Computed values

2×1-reconstructed Si(001) with rebonded SB steps, otherwise H-terminated, reaction SiH3CH3(g) → SiH2CH3* + H* (dissociative adsorption) at two neighbouring rebonded atoms at a step's foot (bare Ge and bare Ge), surface cell area 4.73 nm²; r2SCAN+rVV10 (remark: not checked against measurements); ΔE_ads before reaction (negative if bound) -0.45 eV; reaction energy from separated reactants to product -2.03 eV
a single Re adatom on W(110); r2SCAN+rVV10 (remark: this method missed its lab check on barriers); Ea for hopping along the fast-diffusion direction 1.056 eV
monoclinic HfO2 [P21/c], interstitial Li, charge +1, atom: Li with 5 O at 1.81 to 2.17 Å and 3 Hf at 2.42 to 2.83 Å, part of the defect; DFT (r2SCAN); ground-state partial charge on lithium from Bader analysis 0.83 e
the reaction C6H6* → CHCHCHCHCHCH* on Mo(110); r2SCAN+rVV10//rev-vdW-DF2 (remark: the same calculation in rev-vdW-DF2 missed its lab check); activation energy from the adsorbed reactant 1.07 eV; TS energy vs. gas-phase reactant -1.73 eV
cubic RuSi [Pm-3m, no. 221], no deviation from stoichiometry; PBEsol + transition-state theory with r2SCAN vibrations (remark: the same calculation in r2SCAN missed its lab check on diffusion in compounds; a lower path may exist); -d ln D/d(1/kBT) at 300 °C, D being the net-transport (not tracer) diffusivity of Si 2.84 eV; log10 D_Si (cm²/s) at 100 °C, net transport, not tracer -38.7; log10 D_Si (cm²/s) at 300 °C, net transport, not tracer -25.3; log10 D_Si (cm²/s) at 400 °C, net transport, not tracer -21.6
diamond-cubic Ge [Fd-3m], Si on Ge's site, neutral, 1e20 defects/cm³; PBEsol (partly with r2SCAN force constants) + T-matrix and Boltzmann transport (remark: the same calculation in r2SCAN missed its lab check; the host's gap nearly or wholly closes in this functional); average phonon-defect scattering rate at 0.5 THz due to the mass difference only 0.0052 ns⁻¹; average phonon-defect scattering rate at 1 THz due to the mass difference only 0.089 ns⁻¹; average phonon-defect scattering rate at 1.5 THz due to the mass difference only 0.64 ns⁻¹; average phonon-defect scattering rate at 2 THz due to the mass difference only 4.1 ns⁻¹; average phonon-defect scattering rate at 3 THz due to the mass difference only 19 ns⁻¹; average phonon-defect scattering rate at 4 THz due to the mass difference only 4.0 ns⁻¹
gas-phase protolysis Ru(C2H5)Cp(CO)2 + HCOOH → Ru(C2H5)(HCOO)(CO)2 + CpH; PBE0-D3(BJ)//ωB97X-D3(BJ) (ωB97X-V for some structures) (remark: the same calculation in ωB97M-V missed its lab check on activation energies); ΔH‡(298 K) relative to separated reactants on the singlet surface 117.1 kJ mol⁻¹
SiO2 (amorphous, surface OH: 4.1 nm⁻²), band of the O-H stretch of hydrogen-bonded OH bonded to Si (the 2nd highest in wavenumber of 3 such; one mode per cell) at the reacting site before the step O-H* + O-Hf(C5H5)(NMe2)2* → (O)2Hf(C5H5)(NMe2)* + HNMe2 (earlier: HfCp(NMe2)3 binds at O-H and loses NMe2 as HNMe2), 1.5 nm² supercell; r2SCAN+rVV10 (remark: such values missed their lab check in r2SCAN+rVV10; one small patch, and a learned potential made the glass); harmonic normal-mode frequency 3427 cm-1; harmonic wavenumber ν̃ of the deuterated analogue (D instead of H) 2498 cm-1
cubic Al [Fm-3m, no. 225], 1/2⟨110⟩ 60° dislocation, b = 1/2⟨110⟩, line direction ⟨110⟩, slip plane (111), periodic dislocation dipole, core separation 24 Å; RPBE on PBEsol geometries (remark: not checked against measurements); dislocation energy per unit length, including core and elastic contributions 0.340 eV/Å
gas-phase reaction Sc(SMe)3 → Sc(SMe)2 + SMe; a collision-limit estimate on ωB97M-V//PBE0-D3(BJ) (remark: not checked against measurements); log10 of an upper bound on the high-pressure rate constant in s⁻¹ at 200 °C -21.4; log10 of an upper bound on the high-pressure rate constant in s⁻¹ at 300 °C -14.4; log10 of an upper bound on the high-pressure rate constant in s⁻¹ at 400 °C -9.5
Zn single atom on pristine 2D hexagonal bilayer SiO2, free-standing; HSE06+rVV10 on r2SCAN+rVV10 geometries (remark: not checked against measurements); through-plane migration barrier across the sheet from the landing site 1.09 eV
gas-phase reaction Hf(MeCp)(NMe2)3 → Hf(MeCp)H(NMe2)2 + MeN=CH2; PBE0-D3(BJ) (remark: not checked against measurements); ΔH^‡(298 K), single step 200.1 kJ mol⁻¹; ΔS‡ (298 K, 1 bar), one step -25 J/(mol K)
amorphous In-Zn-O with In:Zn = 2:1, O atom (neighbours In at 2.15 Å (which has 4 O), In at 2.17 Å (6 O), In at 2.17 Å (5 O), In at 2.22 Å (5 O); 3.5 Å from the defect) at an O vacancy (charge +1; the missing O was bonded to 2 In and 1 Zn; nearest metals Zn at 2.0 Å, In at 2.0 Å, In at 2.0 Å, In at 3.6 Å and Zn at 3.6 Å); DFT (r2SCAN) (remark: not checked against measurements; a learned potential made the glass; the structure isn't a minimum in HSE06; it may ionize in a larger cell; this form is never the stable one in HSE06); isotropic component of the ¹⁷O hyperfine tensor -39.7 MHz; principal ¹⁷O HFCC (smallest in magnitude) -31.1 MHz; intermediate-magnitude principal value of the ¹⁷O hyperfine tensor -31.3 MHz; principal value of A(¹⁷O) with the largest magnitude -56.6 MHz
regular Al-O bond near the interface of Al2O3 on GaN(0001), 1.6 Å into the amorphous Al2O3 from interface 1, the Ga face, (0001), of GaN against Al2O3, total charge 0, reaction: among the atoms of Al-O + HF, a step that breaks O-Al, Al-O and O-Al and forms Ga-O, O-Al, O-Al, O-Al, Al-O and Al-F; r2SCAN+rVV10 (remark: one path at one site in one model; not checked against measurements); EFS − EIS -0.21 eV
free-standing wurtzite (P6_3mc) ZnO(0001) slab with 4 cation layers, bare, faces named by its polarization as cut; r2SCAN+rVV10 (remark: not checked against measurements; the film left that phase as it relaxed, and what it became depends on the search); slab energy in excess of the bulk crystal divided by the total area of both surfaces 1.408 J m-2; relative energy (bulk P63mc wurtzite taken as zero) 397.2 meV per cation; E_vac at the face with positive polarisation charge referenced to E_vac at the face with negative polarisation charge 0.00 eV
titanium-doped ZrO2, antipolar orthorhombic phase (Pbca), dopant concentration 6.25% of cation sites, epitaxially strained to the (111) plane of the polar phase at -1% biaxial strain, in its own lowest-energy orientation, single Zr30Ti2O64 SQS; HSE06 on r2SCAN+rVV10 geometries (remark: not checked against measurements); total energy difference with respect to the Pca2_1 ferroelectric film -8.0 meV per formula unit